Simulation summary

C₃S₂Cl₄ (space group P1̄) by r²SCAN+D4 -> computed E_g 1.93 eV
RbSnF₃ (space group R3m) by r2SCAN -> net magnetization 0.00 μ_B/atom
KAlSi (space group P4/nmm) by r2SCAN -> volume 24.9 Å^3/atom
Li3Co3Te2O12 (space group P-1) by r²SCAN+U -> crystal density 5.50 g/cm3, decomposition energy ΔE_d (compound minus competing phases) 25 meV/atom
orthorhombic yttrium orthochromite by r2SCAN -> crystal density 5.75 g/cm3, decomposition energy ΔE_d (compound minus competing phases) -58 meV/atom, E_coh 6.44 eV per atom; vs measured: density 5.746 g/cm³ (perovskite, from unit-cell volume)
ZrPtGe (space group Pnma) by r2SCAN -> net magnetization 0.00 μ_B/atom
UB3C3 (space group Pm-3n) by r2SCAN -> volume 8.2 Å^3/atom
W₂Ru₅B₃ (space group Cmc2₁) by r2SCAN -> modulus of rigidity 107.6 GPa, E-modulus 291 GPa
Cs₂Mn₃S₄ (space group Ibam) by PBE -> site magnetic moment (max.) 3.81 Bohr magnetons, saturation magnetization 0.00 T, E(lowest non-FM order) − E(FM) -455 meV per magnetic atom
SrEu(CO₃)₂ (space group Pm) by r²SCAN+rVV10 -> ΔH_f -2.46 eV per atom
K₆AsI₃ (space group P3̄1c) by PBE -> crystal density 2.04 g/cm3, E_coh 2.17 eV per atom
Na₄MnOF₄ (space group R3m) by r²SCAN+U -> crystal density 3.18 g/cm3, decomposition energy ΔE_d (compound minus competing phases) 26 meV/atom
Mg₃Ru₅RhSn₃ (space group I4̄m2) by r2SCAN -> crystal density 9.25 g/cm3, decomposition energy ΔE_d (compound minus competing phases) 28 meV/atom, E_coh 4.55 eV per atom, total density of states (TDOS) at E_F 0.77 per eV per atom
ordered Ga₀.₆Al₀.₄As (space group Cm) by r2SCAN -> volume 22.8 Å^3/atom
Cs₃Cu₂Br₅ (space group P2₁/m) by LDA -> net magnetization 0.00 μ_B/atom
rubidium hexachlorostannate(IV) (space group Fm3̄m) by r²SCAN+rVV10 -> modulus of rigidity 10 GPa, E-modulus 25 GPa
nickel(II) niobate (space group P3̄1m) by r²SCAN+U -> net magnetization 0.00 μ_B/atom
Ca2FeCrO6 (space group P21/c) by r2SCAN -> ΔH_f -2.45 eV per atom
Al₂SiO₅ (space group P2₁) by r2SCAN -> ε_∞ (r2SCAN) 2.91
Na2BeP2O7 (space group C2) by HSE06 -> net magnetization 0.00 μ_B/atom
Sr₂BN₂(N₃) (space group P6̄m2) by HSE06 -> computed smallest direct gap 3.61 eV
Cs₃FeF₅ (space group C2/c) by r²SCAN+U -> volume 22.9 Å^3/atom
iron diiodide (space group C2/m) by r²SCAN+U+rVV10 -> ΔH_f -0.43 eV per atom; vs measured: FeI2 (CdI2 type, P-3m1): formation enthalpy -110 kJ/mol
AgCuF6 (space group R-3) by r2SCAN -> site magnetic moment (max.) 1.06 Bohr magnetons, saturation magnetization 0.00 T